First-principles data

1. an extra F atom in amorphous Ta4N, in one cell, at the highest saddle of the easiest endless path, with nearby atoms Ta 1.99, Ta 2.02, Ta 2.07 Å away, without zero-point energy: PBEsol on rescaled r²SCAN geometries (remark: not checked against measurements; for H in metallic glasses such barriers are mostly above the measured ones; a learned potential made the glass) per-atom activation energy of the permeation coefficient with F2 gas as the reference state -0.88 eV
2. excess chlorine atom in a-Al60Ti40, in one cell, at the highest saddle of the easiest endless path, with nearby atoms Al 2.24, Ti 2.35, Ti 2.42 Å away, without zero-point energy: PBEsol on rescaled r²SCAN geometries (remark: not checked against measurements; for H in metallic glasses such barriers are mostly above the measured ones; a learned potential made the glass) per-atom activation energy of the permeation coefficient with Cl2 gas as the reference state 1.29 eV